crystal & functional & remark & result \\
\hline
Pm-3m BaZrO3(100) on Fm-3m LaN(100) & r²SCAN+rVV10 with HSE06 band edges & - & VBM of BaZrO$_{3}$ relative to LaN -1.76 eV; CBM of BaZrO$_{3}$ relative to LaN 2.28 eV \\
hexagonal potassium phosphide (0001)/hexagonal tungsten diselenide (0001) heterointerface & r²SCAN+rVV10 with HSE06 band edges & - & VBM of K$_{3}$P relative to WSe$_{2}$ 0.759 eV; CBM of K$_{3}$P relative to WSe$_{2}$ 0.217 eV \\
R-3c InBO3(10-11) on P4/ncc Sr3SiO5(110) & r²SCAN+rVV10 with HSE06 band edges & - & VBM of InBO$_{3}$ relative to Sr$_{3}$SiO$_{5}$ -1.88 eV; CBM of InBO$_{3}$ relative to Sr$_{3}$SiO$_{5}$ -2.73 eV \\
orthorhombic Sr$_{2}$PdO$_{3}$(001)/cubic lanthanum hafnate (110) heterointerface & r²SCAN+rVV10 with HSE06 band edges & - & VBM of Sr$_{2}$PdO$_{3}$ relative to La$_{2}$Hf$_{2}$O$_{7}$ 1.82 eV; CBM of Sr$_{2}$PdO$_{3}$ relative to La$_{2}$Hf$_{2}$O$_{7}$ -2.06 eV \\
P63/mmc MoTe2(0001) on I41/a ZrGeO4(112) & r²SCAN+rVV10 with HSE06 band edges & - & VBM of MoTe$_{2}$ relative to ZrGeO$_{4}$ 3.68 eV; CBM of MoTe$_{2}$ relative to ZrGeO$_{4}$ -0.929 eV \\
trigonal BaMg$_{2}$P$_{2}$(0001)/cubic magnesium germanide (111) heterointerface & r²SCAN+rVV10 with HSE06 band edges & - & VBM of BaMg$_{2}$P$_{2}$ relative to Mg$_{2}$Ge -1.32 eV; CBM of BaMg$_{2}$P$_{2}$ relative to Mg$_{2}$Ge 0.0147 eV \\
columbite magnesium niobate (100)/cubic silicon(110) heterointerface & r²SCAN+rVV10 with HSE06 band edges & - & VBM of MgNb$_{2}$O$_{6}$ relative to Si -3.54 eV; CBM of MgNb$_{2}$O$_{6}$ relative to Si 0.529 eV \\
monoclinic lanthanum tantalate (100)/cubic silicon(100) heterointerface, lattice match 3 & r²SCAN+rVV10 with HSE06 band edges & - & VBM of LaTaO$_{4}$ relative to Si -4.18 eV; CBM of LaTaO$_{4}$ relative to Si -0.294 eV \\
rhombohedral copper gallium oxide (01$\bar{1}$2)/cubic gallium arsenide (110) heterointerface & r²SCAN+rVV10 with HSE06 band edges & - & VBM of CuGaO$_{2}$ relative to GaAs -1.04 eV; CBM of CuGaO$_{2}$ relative to GaAs 0.0981 eV \\
matlockite-type lead fluorobromide (001)/cubic strontium titanate (100) heterointerface & r²SCAN+rVV10 with HSE06 band edges & - & VBM of PbBrF relative to SrTiO$_{3}$ -0.446 eV; CBM of PbBrF relative to SrTiO$_{3}$ -0.520 eV \\
F-43m ZnSe(110) on Pnma LaScO3(100) & r²SCAN+rVV10 with HSE06 band edges & - & VBM of ZnSe relative to LaScO$_{3}$ 2.14 eV; CBM of ZnSe relative to LaScO$_{3}$ -1.36 eV \\
cubic gallium phosphide (111)B/trigonal calcium iodide (0001) heterointerface & r²SCAN+rVV10 with HSE06 band edges & - & VBM of GaP relative to CaI$_{2}$ 2.47 eV; CBM of GaP relative to CaI$_{2}$ 0.406 eV \\
F-43m TiNiSn(100) on Fm-3m NaBr(100) & r²SCAN+rVV10 with HSE06 band edges & - & VBM of TiNiSn relative to NaBr 4.19 eV; CBM of TiNiSn relative to NaBr -0.557 eV \\
monoclinic tantalum oxynitride (100)/trigonal silica(10$\bar{1}$0) heterointerface & r²SCAN+rVV10 with HSE06 band edges & - & VBM of TaON relative to SiO$_{2}$ 2.09 eV; CBM of TaON relative to SiO$_{2}$ -2.70 eV \\
Fm-3m SrTe(100) on Fm-3m MgO(100) & r²SCAN+rVV10 with HSE06 band edges & - & VBM of SrTe relative to MgO 2.43 eV; CBM of SrTe relative to MgO -2.07 eV \\
R-3m KNdTe2(10-14) on P21/c Ba3As14(010) & r²SCAN+rVV10 with HSE06 band edges & 4f levels left out & VBM of KNdTe$_{2}$ relative to Ba$_{3}$As$_{14}$ 0.365 eV; CBM of KNdTe$_{2}$ relative to Ba$_{3}$As$_{14}$ 0.195 eV \\